When Hf₂V₃NbN₆ (P6̄m2) is calculated with r²SCAN, the ab-plane electron-phonon resistivity at 300 K is 33.16 uOhm cm, the phonon-limited electrical resistivity ρ_c at 300 K is 155.9 uOhm cm, the λ is 0.345 and the mean free path l_e of conduction electrons at 300 K is 4.944 nm. When β-Ga2O3 (C2/m) (+3% biaxial strain in the (010) plane, other dimensions held) is calculated with r²SCAN, the lowest zone-center optical phonon frequency (negative if imaginary) is 107.2 cm^-1, the relative permittivity ε_r (electronic contribution, averaged over directions) is 3.891 and the direction-averaged n(0) is 1.973. When unstrained Ga2O3 (C2/m) is measured, the refractive index is 1.93. When unstrained Ga2O3 (β, C2/m) is measured, the electronic permittivity is 3.6. When ordered Mg₀.₅Hg₀.₅S₀.₂₅Se₀.₇₅ (P3m1) (-1% biaxial strain in the (10-10) plane) is calculated with PET-OMAD-S (machine-learned potential), the lowest zone-center optical phonon frequency (negative if imaginary) is 17.37 cm^-1. We ran PBEsol on HfRh₂Pd (P4/mmm) and found that its bulk resistivity at room temperature is 12.5 uOhm cm. When RbOsF₆ (R3̄m) is calculated with HSE12, the incompressibility is 13 GPa. We ran HSE06 on LiO₈ (C2) (remark: doubtful: the k-mesh, or the interpolation on it, may be too coarse) and found that its electronic density of states near the Fermi level (within about 0.2 eV) is 0.200 states/eV per atom. When Ti₆AlSb₂ (P6̄2m) is calculated with SevenNet-l3i5 (machine-learned potential) (remark: doubtful: it relaxed to a cell whose proportions differ from the given one's by over 8%), the single-crystal elastic constant C44 is 51.05 GPa, the VRH Poisson's ratio is 0.408, the longitudinal wave speed c_L in a polycrystal is 5.089 km s⁻¹, the polycrystalline shear wave velocity is 2.003 km s⁻¹ and the Debye temperature from elastic constants is 256.9 K. When Al₆As₅Sb (P4̄m2) (at 2 GPa) is calculated with HSE06, the theoretical direct band gap is 1.684 eV.